Ag1 N1 O3 (R3̄c), keeping the NaNO₃ lattice
functional: DFT (r2SCAN)
remark: doubtful
effective mass of electrons: 5.59 m_0

Mo2 S1 Se3 (P6̄m2), (0001)-plane biaxial strain: -1.5%
functional: PBE+D3(BJ)
effective mass of electrons: 0.60 m_0

Ba1 O6 Pb1 Sn2 (P4/mmm), at p = 5 GPa
functional: DFT-PBEsol
effective mass of electrons: 0.24 m_0

delafossite LuAgO₂
functional: DFT-PBE
effective mass of electrons: 0.47 m_0

Zn5SeTe4 (R3m)
functional: DFT-PBE
effective mass of electrons: 0.08 m_0

H2Mg2SiO5 (Imm2), +2% biaxial strain in the (001) plane, other dimensions held
functional: SCAN
effective mass of electrons: 0.47 m_0

K2 Mg1 O4 Pb1 (F4̄3m)
functional: DFT-PBE
effective mass of electrons: 0.35 m_0

In1 O7 Sc1 Si2 (C2/m)
functional: DFT-PBE
effective mass of electrons: 0.49 m_0